Computed values

## YCoGe2 (Cmcm)
r2SCAN+SOC + Boltzmann transport results
remark: the same calculation in r2SCAN missed its lab check
phonon-limited electrical resistivity along a at 373 K: 22.7 micro-ohm cm
phonon-limited electrical resistivity along b at 373 K: 79.2 micro-ohm cm
electrical resistivity due to phonon scattering at 373 K, current along c: 18.3 micro-ohm cm
orientationally averaged phonon-limited resistivity at 373 K: 27.0 micro-ohm cm

## LiIr₃ (Imm2)
RPBE + Boltzmann transport results
remark: the same calculation in r2SCAN missed its lab check
phonon-limited electrical resistivity along a at 373 K: 13.4 micro-ohm cm
phonon-limited electrical resistivity along b at 373 K: 34.1 micro-ohm cm
electrical resistivity due to phonon scattering at 373 K, current along c: 24.7 micro-ohm cm
orientationally averaged phonon-limited resistivity at 373 K: 20.8 micro-ohm cm